Calculated properties

crystal & system & theory & remark & result \\
\hline
amorphous HfO2 with 6.7 OH per nm² & N atom (bonded to N, and to Hf of the surface) of intact adsorbed N2O, coverage 0.84 per nm² & r²SCAN ΔSCF on r²SCAN+rVV10 geometries & not checked against measurements; one small patch, and a learned potential made the glass & initial-state (IS) contribution to the N 1s core-electron binding energy (CEBE) shift from N bound to another N atom in gaseous N2O 0.29 eV \\
uncovered (0001) face of ruthenium & N atom (bonded to 2 C and Ta; one of 2 alike) of intact adsorbed Ta(NMe2)5, coverage 0.99 per nm² & r²SCAN ΔSCF on r²SCAN+rVV10 geometries & not checked against measurements; at best metastable, as a reacted form is lower & initial-state part of the N 1s shift (relative to N bonded to 2 C and Ta in gaseous Ta(NMe2)5, 1.44, 1.45 and 2.03 Å from its heavy neighbours, after adding the adsorbate-free surface's work function) 1.85 eV \\
(101)-oriented α-cristobalite SiO2 with a single-silanol surface concentration of 4.9 × 10¹⁴ cm⁻² & N atom (in C6H19N3Sb; bonded to 2 C and Sb; accepting an H bond from O) of reacted Sb(NMe2)3 (turned into C6H19N3Sb (with H from the slab, on O)), coverage 0.61 per nm² & r²SCAN ΔSCF on r²SCAN+rVV10 geometries & not checked against measurements; other products may be lower & initial-state part of the N 1s shift (relative to N bonded to 2 C and Sb in gaseous Sb(NMe2)3) 1.32 eV \\
NH-terminated TiN(111) (1 ML of NH on the sites of the next N layer) & N atom (in C6H18HfN3; bonded to 2 C and Hf; accepting an H bond from N; one of 3 alike) of the adsorbed product of the step N-H* + Hf(NMe2)4 → N-Hf(NMe2)3* + HNMe2, coverage 1.08 per nm² & r²SCAN ΔSCF on r²SCAN+rVV10 geometries & its lab check passed, but had no case like this; an idealized termination; the product may have lower forms & N 1s BE shift from the substrate line (initial-state part only) -0.93 eV \\